Calculated properties

Calculations on a neutral F monovacancy in KTe3O6F in #148 (pure-element reservoirs, 44-atom supercell) with DFT (r2SCAN) yield a formation energy E_f of 4.58 eV.

Calculations on the InTa3(110) surface in #123 (film thickness 9.6 Å) with DFT (r2SCAN) yield an electronic DOS in a window of about ±0.2 eV centered on the Fermi energy of 0.765 states/eV per atom.

With MS0, we obtain for the Pb2K2Ge2O7(10-10) surface in #147 (film thickness 15.0 Å) (remark: doubtful: it includes the strain energy of another functional's geometry) a γ_surf of 0.62 J/m^2.

With hybrid DFT (HSE06), we obtain for the BiLaO2Se(010) surface in #11 (film thickness 6.1 Å) a γ_surf of 0.64 J/m^2.

With DFT (LDA), we obtain for substitutional Sb on the Bi site in BiLi6KO6 in #166 (sublattice concentration 1/4) (remark: doubtful: it includes the strain energy of another functional's geometry) a substitution energy of -2.36 eV.

With SevenNet-l3i5+D3(BJ) (machine-learned potential), we obtain for CaS2O6 in #146 a V/N of 16.7 Å³ per atom.

Calculations on the CrTa3(110) surface in #123 (film thickness 8.9 Å) with MS0 yield a work function Φ of 4.62 eV.

Calculations on the (10-11) surface of CuAl4 in R-3m (7.3 Å film) with hybrid DFT (HSE06) yield a work function Φ of 4.38 eV.